nitrided SiO₂/Si(110), Si atom (bonded to 1 O at 1.64 Å and 3 Si at 2.35 to 2.38 Å; bonded to the added O; 1.1 Å into the Si from the interface) at an N dangling bond (backed by two Si) with O in place of the N (charge 0; 0.1 Å into the amorphous SiO2 from the interface) in a stack by r2SCAN ΔSCF on HSE06 geometries (remark: atoms' shifts narrowly missed their lab check; one small model of the interface; the frozen core made Si's shifts 12% too large in test molecules) → binding-energy shift of the Si 2p photoemission line from its mean position in the defect-free Si interior 0.76 eV
SiO₂ on the polar planes of SiC (4H polytype), Si atom (bonded to 3 C at 1.82 to 1.83 Å; 2.1 Å from the defect's centre; 6.1 Å into the 4H-SiC from the interface at the C face (000-1) of 4H-SiC) at a C vacancy (charge +2; 6.4 Å into the 4H-SiC from the interface at the Si face (0001) of 4H-SiC) in a stack by r2SCAN ΔSCF on HSE06 geometries (remark: atoms' shifts narrowly missed their lab check; one small model of the interface; the frozen core made Si's shifts 12% too large in test molecules) → shift in the silicon 2p core-electron binding energy from its mean inside the pristine 4H-SiC 1.07 eV